Compound  System  Method  Remark  Result
α-cristobalite SiO2(101) with 4.9 single silanols per nm²  band of the Si-O stretch of OH bonded to Si (mixed with the bend of OH bonded to Si; motion of the slab's own bonds; the lower in wavenumber of 2 such; 2 modes per cell) at the reacting site before the step O-SiMe3* + SiH2(NEt2)2 → O-SiH2(NEt2)* + SiMe3(NEt2) (earlier: SiMe3(NMe2) binds at O-H and loses NMe2 as HNMe2), 1.6 nm² cell  r²SCAN+rVV10  such values missed their lab check in r2SCAN+rVV10  harmonic wavenumber of the band's lowest mode 892 cm-1; harmonic wavenumber of the band's highest mode 910 cm-1; harmonic wavenumber (as seen by a field normal to the surface) 907 cm-1; harmonic wavenumber (as seen by a field parallel to the surface) 897 cm-1
Ru(0001) + 1/4 ML O (hcp hollows, 2×2)  band of the antisymmetric deformation of CH3 bonded to N (mixed with the umbrella of CH3 bonded to N; the higher in wavenumber of 2 such; 16 modes per cell) at the reacting site after the step Hf(NMe2)4 → Hf(NMe2)3* + NMe2*, cell area 1.0 nm²  r²SCAN+rVV10  such values missed their lab check in r2SCAN+rVV10; the product may have lower forms  harmonic wavenumber of the band's lowest mode 1437 cm-1; harmonic wavenumber of the band's highest mode 1510 cm-1